Computed values

| Formula | Symmetry | Method | Plasma frequency [eV] | Root-mean-square Fermi velocity [×10⁵ m/s] | ρ_0 × λ [×10⁻¹⁶ Ω m²] | ω_p,min [eV] | Highest plasma frequency ω_p in any direction [eV] | Resistivity–mean free path product along the best axis [×10⁻¹⁶ Ω m²] |
|---|---|---|---|---|---|---|---|---|
| La3PtSb | Pnma | r2SCAN+rVV10 | 1.28 | 1.76 | 57.7 | 1.19 | 1.37 | 50.8 |
| Mg2CrPt9 | P4/mmm | r2SCAN | 3.71 | 2.91 | 11.5 | 3.29 | 3.90 | 10.5 |
| Sc4Pd2AuZn | R-3m | r2SCAN | 4.92 | 5.18 | 11.1 | 4.55 | 5.09 | 10.4 |
| Mo2NiRh6 | C2/m | r2SCAN | 3.71 | 2.76 | 11.2 | 3.52 | 3.88 | 9.79 |